| compound | system | functional | remark | result |
|---|---|---|---|---|
| amorphous In-Zn-O with In:Zn = 1:1 | O atom (bonded to 3 In and 1 Zn at 2.04 to 2.41 Å), pristine, quenched model 4 | r²SCAN with semicore states | such values missed their lab check; a learned potential made the glass | quadrupole coupling C_Q of ¹⁷O -1.43 MHz |
| underdense amorphous InGaZnO4 of density 5.24 g/cm³ | O atom (bonded to 1 In and 3 Zn; 3.96 Å from the defect) at interstitial H (charge -1; as H on metal; nearest metals In at 1.8 Å, In at 1.9 Å, Zn at 2.6 Å, Ga at 2.8 Å and In at 3.4 Å) | LAK on r²SCAN geometries | such values missed their lab check; a learned potential made the glass; usually not the lowest form at this charge; includes a lasting rearrangement of the glass | quadrupole coupling C_Q of ¹⁷O 1.81 MHz |
| a-In2O3 | O atom (bonded to 4 In; 3.19 Å from the defect) at an O vacancy (charge 0; the missing O was bonded to 4 In; nearest metals In at 1.8 Å, In at 2.2 Å, In at 2.9 Å, In at 3.0 Å and In at 3.1 Å) | HSE06 on r²SCAN geometries | such values missed their lab check; a learned potential made the glass; it may ionize in a larger cell; includes a lasting rearrangement of the glass; the sign means little, as η is near 1 | quadrupole coupling C_Q of ¹⁷O -2.02 MHz |
| amorphous multicomponent oxide with In, Ga and Zn cations in a mole ratio of 1:1:2 | O atom (bonded to 2 In and 2 Zn at 2.03 to 2.21 Å), pristine, quenched model 1 | LAK on r²SCAN geometries | such values missed their lab check; a learned potential made the glass | quadrupole coupling C_Q of ¹⁷O 4.18 MHz |
| amorphous In-Zn oxide (In:Zn = 1:3) | O atom (bonded to 1 In and 3 Zn; 2.71 Å from the defect) at an O vacancy (charge +2; the missing O was bonded to 3 In and 1 Zn; nearest metals In at 2.0 Å, In at 2.2 Å, In at 2.6 Å, Zn at 2.8 Å and Zn at 2.9 Å) | LAK on r²SCAN geometries | such values missed their lab check; a learned potential made the glass; includes a lasting rearrangement of the glass | quadrupole coupling C_Q of ¹⁷O -2.60 MHz |
| amorphous In-Zn oxide (In:Zn = 1:2) | O atom (bonded to 4 Zn; 3.03 Å from the defect) at an O vacancy (charge +2; the missing O was bonded to 1 In and 3 Zn; nearest metals In at 2.3 Å, Zn at 2.4 Å, Zn at 2.5 Å, Zn at 2.7 Å and Zn at 3.3 Å) | LAK on r²SCAN geometries | such values missed their lab check; a learned potential made the glass | quadrupole coupling C_Q of ¹⁷O 2.28 MHz |
| amorphous multicomponent oxide with In, Ga and Zn cations in a mole ratio of 2:1:1 | O atom (bonded to 3 Ga and 1 Zn; to 2 Ga and 1 Zn without the defect; 2.80 Å from the defect) at interstitial H (charge -1; as a hydroxyl; nearest metals Ga at 2.4 Å, Ga at 2.7 Å, In at 2.7 Å, Ga at 2.8 Å and Ga at 3.1 Å) | LAK on r²SCAN geometries | such values missed their lab check; a learned potential made the glass; the structure isn't a minimum in HSE06; it may ionize in a larger cell; metals trap two of the electrons, and in HSE06 such forms are almost never as stable as charge +1 | quadrupole coupling C_Q of ¹⁷O 3.91 MHz |
| amorphous In-Ga-O with In:Ga = 2:1 | O atom (bonded to 2 In and 1 Ga; to 2 In and 2 Ga without the defect; 2.58 Å from the defect) at an O vacancy (charge +2; the missing O was bonded to 2 In and 2 Ga; nearest metals Ga at 2.2 Å, In at 2.6 Å, In at 2.7 Å, Ga at 2.7 Å and Ga at 3.4 Å) | HSE06 on r²SCAN geometries | such values missed their lab check; a learned potential made the glass; the sign means little, as η is near 1 | quadrupole coupling C_Q of ¹⁷O 4.35 MHz |
| amorphous multicomponent oxide with In, Ga and Zn cations in a mole ratio of 4:2:3 | O atom (bonded to 2 In and 1 Ga; 3.27 Å from the defect) at an O vacancy (charge +2; the missing O was bonded to 2 In and 1 Ga; nearest metals In at 2.3 Å, In at 2.3 Å, Ga at 2.4 Å, Zn at 2.6 Å and Zn at 3.4 Å) | HSE06 on r²SCAN geometries | such values missed their lab check; a learned potential made the glass | quadrupole coupling C_Q of ¹⁷O 5.76 MHz |
| amorphous multicomponent oxide with In, Ga and Zn cations in a mole ratio of 1:2:1 | O atom (bonded to 1 In, 1 Ga and 1 Zn; 3.66 Å from the defect) at interstitial H (charge +1; as a hydroxyl; nearest metals Zn at 2.4 Å, Ga at 2.4 Å, In at 2.4 Å, Ga at 2.8 Å and In at 2.8 Å) | HSE06 on r²SCAN geometries | such values missed their lab check; a learned potential made the glass | quadrupole coupling C_Q of ¹⁷O 4.09 MHz |
| amorphous Ga-Zn-O with Ga:Zn = 1:1 | O atom (bonded to 3 Ga; 3.85 Å from the defect) at interstitial H (charge -1; as H on metal; nearest metals Ga at 1.6 Å, Ga at 2.2 Å, Ga at 3.0 Å, Zn at 3.1 Å and Zn at 3.3 Å) | LAK on r²SCAN geometries | such values missed their lab check; a learned potential made the glass; usually not the lowest form at this charge | quadrupole coupling C_Q of ¹⁷O 5.65 MHz |
| amorphous In-Ga-O with In:Ga = 1:1 | O atom (bonded to 1 In and 2 Ga; 3.89 Å from the defect) at interstitial H (charge -1; as a hydroxyl; nearest metals In at 2.6 Å, In at 2.7 Å, Ga at 2.8 Å, In at 2.8 Å and In at 3.0 Å) | r2SCAN meta-GGA | such values missed their lab check; a learned potential made the glass; the structure isn't a minimum in HSE06; metals trap two of the electrons, and in HSE06 such forms are almost never as stable as charge +1; includes a lasting rearrangement of the glass | quadrupole coupling C_Q of ¹⁷O 4.91 MHz; field-gradient asymmetry η 0.46 |
| amorphous Ga-Zn-O with Ga:Zn = 5:1 | O atom (bonded to 3 Ga at 1.86 to 1.92 Å) (the highest in coupling of 3 such), pristine, quenched model 2 | LAK on r²SCAN geometries | such values missed their lab check; a learned potential made the glass | quadrupole coupling C_Q of ¹⁷O 5.80 MHz |
| amorphous multicomponent oxide with In, Ga and Zn cations in a mole ratio of 1:1:4 | O atom (bonded to 1 Ga and 3 Zn; 3.03 Å from the defect) at interstitial H (charge +1; as a hydroxyl; nearest metals Zn at 2.4 Å, Ga at 2.5 Å, Zn at 2.7 Å, Zn at 2.7 Å and Zn at 2.7 Å) | LAK on r²SCAN geometries | such values missed their lab check; a learned potential made the glass; includes a lasting rearrangement of the glass | quadrupole coupling C_Q of ¹⁷O -2.38 MHz |
| amorphous multicomponent oxide with In, Ga and Zn cations in a mole ratio of 5:1:3 | O atom (bonded to 2 In and 2 Zn; 3.42 Å from the defect) at an O vacancy (charge 0; the missing O was bonded to 4 In; nearest metals In at 1.7 Å, In at 1.9 Å, In at 2.1 Å, In at 2.6 Å and Zn at 3.2 Å) | LAK on r²SCAN geometries | such values missed their lab check; a learned potential made the glass; it may ionize in a larger cell | quadrupole coupling C_Q of ¹⁷O -2.48 MHz |
| amorphous multicomponent oxide with In, Ga and Zn cations in a mole ratio of 4:1:1 | O atom (bonded to 3 In at 2.06 to 2.09 Å), pristine, quenched model 3 | HSE06 on r²SCAN geometries | such values missed their lab check; a learned potential made the glass | quadrupole coupling C_Q of ¹⁷O 5.41 MHz |
| amorphous Ga-Zn-O with Ga:Zn = 2:1 | O atom (bonded to 2 Ga and 2 Zn; 2.58 Å from the defect) at an O vacancy holding one H (charge -1; as H on metal; the missing O was bonded to 3 Ga; nearest metals Ga at 1.8 Å, Ga at 2.4 Å, Ga at 2.5 Å, Ga at 2.6 Å and Zn at 3.0 Å) | LAK on r²SCAN geometries | such values missed their lab check; a learned potential made the glass; metals trap two of the electrons, and in HSE06 such forms are almost never as stable as charge +1 | quadrupole coupling C_Q of ¹⁷O 2.42 MHz |
| amorphous In-Ga oxide (In:Ga = 1:5) | O atom (bonded to 3 Ga; 3.83 Å from the defect) at interstitial H (charge -1; as a hydroxyl; nearest metals Ga at 2.4 Å, Ga at 2.7 Å, In at 2.7 Å, Ga at 2.9 Å and Ga at 3.6 Å) | HSE06 on r²SCAN geometries | such values missed their lab check; a learned potential made the glass; metals trap two of the electrons, and in HSE06 such forms are almost never as stable as charge +1; includes a lasting rearrangement of the glass | quadrupole coupling C_Q of ¹⁷O 5.82 MHz |
| amorphous multicomponent oxide with In, Ga and Zn cations in a mole ratio of 2:2:1 | O atom (bonded to 3 Ga; 3.24 Å from the defect) at interstitial H (charge -1; as a hydroxyl; nearest metals Zn at 2.4 Å, Ga at 2.5 Å, In at 2.5 Å, In at 3.0 Å and Ga at 3.2 Å) | HSE06 on r²SCAN geometries | such values missed their lab check; a learned potential made the glass; it may ionize in a larger cell; metals trap two of the electrons, and in HSE06 such forms are almost never as stable as charge +1 | quadrupole coupling C_Q of ¹⁷O 5.97 MHz |